Calculations on a Zn atom (bonded to 4 O and 1 H; to 5 O without the defect; 2.08 Å from the defect) at an O vacancy holding one H (charge -1; as H on metal; the missing O was bonded to 2 In, 1 Ga and 1 Zn; nearest metals Zn at 2.1 Å, Ga at 2.2 Å, In at 2.6 Å, Ga at 3.2 Å and In at 3.2 Å) in amorphous InGaZnO4 of low density (4.75 g/cm³) with r²SCAN (remark: not checked against measurements; a learned potential made the glass; it may ionize in a larger cell; metals trap two of the electrons, and in HSE06 such forms are almost never as stable as charge +1; includes a lasting rearrangement of the glass; without the cell's charged background, about 0.2 eV higher per unit of positive charge; with the core hole its sign may differ) yield a Zn 1s binding energy shift without final-state effects, relative to the Zn average in the defect-free film of 0.16 eV and an initial-state zinc 1s core-electron binding energy minus that of the same atom without the defect of 0.44 eV.
With ωB97M(2)//PBE0-D3(BJ), we obtain for the gas-phase reaction cyclo[C(C(CH2)(CH3))CHCHC(CH3)CHCH] → cyclo[C(C(CH2)2)CHCHC(CH3)CHCH] + H a molar enthalpy of reaction at 298 K of 371.3 kJ mol⁻¹.
With HSE06-D3(BJ)//r2SCAN+rVV10, we obtain for the reaction AsH3(g) → AsH2* + H* (dissociative adsorption) at the two atoms of one dimer (bare Ge and bare Ge) on clean Si<sub>0.5</sub>Ge<sub>0.5</sub>(001)-(2×1) with a<sub>in</sub>-plane = a_Si (ε = −2.0%) (2.36 nm² surface cell) (remark: not checked against measurements; one random arrangement of the alloy) a ΔE<sub>ads</sub> before reaction (negative if bound) of -1.04 eV and a reaction energy with the separated reactants as the zero of energy, to the product of -1.84 eV.
Calculations on the aqueous-phase hydrolysis of the Ti-O linkage by water in the Ti(OH)<sub>3</sub>-OTi(OH)<sub>3</sub> cluster representing TiO<sub>2</sub> (hydrolysis in pure water, 3 additional explicit water molecules) with PBE0-D3(BJ)/SMD//B3LYP-D4 (remark: this method missed its lab check; the change with temperature is unreliable; the metal has fewer neighbors than in many solids, so may react far more easily than its film; the metal may hold too few waters; ωB97M-V's barriers on metals are below measured ones; forms with a further bridge, which can be much lower, were left out) yield a log10 of the pseudo-first-order Eyring rate constant per bond in s⁻¹ at 80 °C in pure water of 5.0 and a log10 of the pseudo-first-order Eyring rate constant per bond in s⁻¹ at 160 °C in pure water of 4.6.
Calculations on HfCl4 adsorbed on a full inhibitor layer of C6H6 (bound by C6H6 → C6H5* + ½ H2; 2.7 per nm²), less one molecule per cell, on clean W(110) (1.48 nm² periodic slab, gas held at 10 Pa) with transition-state theory on optB88-vdW//r2SCAN+rVV10 (remark: not checked against measurements; with estimated vibrations) yield a log10(θ) at adsorption-desorption equilibrium for the intact molecule, 250 °C, reactions ignored of 0.0.
Calculations on atomic Br adsorbed on a free monolayer of MoS2 (coverage 0.72 per nm²) with RPBE-D3//r2SCAN+rVV10 (remark: not checked against measurements) yield a ΔE<sub>ads</sub> (negative means binding) of -0.72 eV and an E<sub>ad</sub> referenced to 0.5 Br<sub>2</sub> of 0.40 eV.
Calculations on the gas-phase reaction MoOF4 + cyclo[CH2SiH2CH2SiH2] → MoO(CH2SiH2CH2SiH2F)F3 (second reactant: a molecular model of a carbosilane ring of two Si; surface modeled: a low-k organosilicate) with PBE0-D3(BJ)//ωB97X-D3(BJ) (ωB97X-V for some structures) (remark: not checked against measurements) yield an enthalpy of activation at 298 K (singlet pathway, from separated reactants) of 87.5 kJ mol⁻¹.
Calculations on gaseous CoHCl2 (name: dichlorohydridocobalt) with ωB97M-V without VV10//ωB97X-D3(BJ) (remark: not checked against measurements) yield an orientationally averaged static electronic polarizability of 8.96 Å³.
With HSE06 (partly with r2SCAN force constants) + T-matrix and Boltzmann transport, we obtain for Fe incorporated on the Si sublattice in beta-Si<sub>3</sub>N<sub>4</sub> (space group #176) (q = -1, S = 5/2, n<sub>def</sub> = 1×10²⁰ cm⁻³, without phonon–carrier scattering, orientational average) (remark: the same calculation in r2SCAN missed its lab check on dopants that give free carriers; the defect's scattering is probably a little low; leaves out scattering by the defect's spin or reorientation; this method makes the pure crystal's conductivity far too high) an additional thermal resistivity at 300 K of 5.7 m K/kW.
With scalar-relativistic LDA, we obtain for the K–Xe pair (neutral atoms, isolated) (lowest state found, E(AB) − E(A) − E(B)) (remark: not checked against measurements) an interatomic potential energy U(r) at r = 0.25 Å of 10486.5 eV, an interatomic potential energy U(r) at r = 0.3 Å of 6849.3 eV, an interatomic potential energy U(r) at r = 0.35 Å of 4620.3 eV, an interatomic potential energy U(r) at r = 0.4 Å of 3249.0 eV, an interatomic potential energy U(r) at r = 0.45 Å of 2368.9 eV and an interatomic potential energy U(r) at r = 0.5 Å of 1778.2 eV.
With LDA, we obtain for wurtzite ZnO ((0001) film at +2% biaxial strain, single domain) (remark: not checked against measurements; may be wrong, to judge by measurements) a d<sub>33</sub>,eff of a clamped film along the film normal of 8.14 pm/V.
Calculations on the nearest metal to an H on metal at interstitial H (charge -1) in amorphous mixed oxide of indium, gallium and zinc in the atomic proportions 10:1:1 with HSE06 on r2SCAN geometries (remark: such values missed their lab check, which had only other elements; a learned potential made the glass; some sites include a lasting rearrangement of the glass; most sites probably have a lower form) yield an average magnitude of C_Q = e²qQ/h for ¹¹⁵In over 14 sites where the species is In of 267 MHz, a lower end of the range of ¹¹⁵In C_Q magnitudes at 14 indium sites of 188 MHz, a magnitude of the ¹¹⁵In NQCC C_Q, highest of 14 In-occupied sites of 403 MHz, a 1σ variation over 14 In sites in the unsigned ¹¹⁵In NMR quadrupolar coupling C_Q of 64 MHz, a size of the quadrupole coupling C_Q of ¹¹⁵In (mean over the 4 sites where it's bonded to 4 O and 1 H) of 304 MHz and a size of the quadrupole coupling C_Q of ¹¹⁵In (mean over the 10 sites where it's bonded to 5 O and 1 H) of 251 MHz.